{"compound": "wurtzite-type GaN", "system": "(0001)-oriented film at -1% epitaxial strain, biaxial, uniform switching through the hexagonal layered (h-BN-type) phase", "method": "DFT-LDA", "spontaneous polarization (half the charge switched along c) [μC/cm²]": 140.8}
{"compound": "Zn,O-codoped wurtzite GaN with 8.33% of the cation sites occupied by Zn and 8.33% of the anion sites by O", "system": "0 GPa, one Ga44Zn4N44O4 quasirandom supercell, spatially uniform +P to −P switching through P6_3/mmc", "method": "r2SCAN meta-GGA", "spontaneous polarization (half the charge switched along c) [μC/cm²]": 129.1}
{"compound": "gadolinium-doped wurtzite Ga0.75Sc0.25N (4.17% of cation sites)", "system": "0 GPa, one Ga34Sc12Gd2N48 quasirandom supercell, spatially uniform +P to −P switching through P6_3/mmc", "method": "r2SCAN meta-GGA", "spontaneous polarization (half the charge switched along c) [μC/cm²]": 117.5}
{"compound": "scandium-doped wurtzite AlN (25% of cation sites)", "system": "0 GPa, one Al36Sc12N48 quasirandom supercell, spatially uniform +P to −P switching through P6_3/mmc", "method": "r2SCAN meta-GGA", "spontaneous polarization (half the charge switched along c) [μC/cm²]": 117.3}
{"compound": "scandium-doped wurtzite AlN (16.7% of cation sites) with dopants only in alternate basal planes", "system": "free of stress, Al40Sc8N48 per cell, coherent 180° polarization switching through the hexagonal layered form", "method": "r2SCAN meta-GGA", "spontaneous polarization (half the charge switched along c) [μC/cm²]": 124.4}
{"compound": "scandium-doped wurtzite AlN (41.7% of cation sites)", "system": "0 GPa, one Al28Sc20N48 quasirandom supercell, spatially uniform +P to −P switching through P6_3/mmc", "method": "r2SCAN+rVV10", "spontaneous polarization (half the charge switched along c) [μC/cm²]": 102.5, "mean travel of the anions relative to the cations [Å]": 0.990, "effective charge of an anion over its travel [e]": -3.05}
{"compound": "magnesium-doped wurtzite ZnO (66.7% of cation sites)", "system": "Mg32Zn16O48 SQS (one configuration), (0001) film strained biaxially by -3%, homogeneous +P to -P or reverse switching through the layered hexagonal structure", "method": "DFT (PBEsol)", "spontaneous polarization (half the charge switched along c) [μC/cm²]": 91.8}
{"compound": "scandium-doped wurtzite AlN (41.7% of cation sites)", "system": "Al28Sc20N48 SQS (one configuration), (0001) film strained biaxially by +2%, homogeneous +P to -P or reverse switching through the layered hexagonal structure", "method": "r2SCAN meta-GGA", "spontaneous polarization (half the charge switched along c) [μC/cm²]": 86.2}